{"formula": "clean (110) surface of Mo", "case": "reaction RuCp2 → Ru(C5H5)* + C5H5* (dissociative adsorption), 1.12 nm² supercell", "xc": "r²SCAN+rVV10", "Bader charge of the reacting Ru atom at the transition state [e]": -0.05}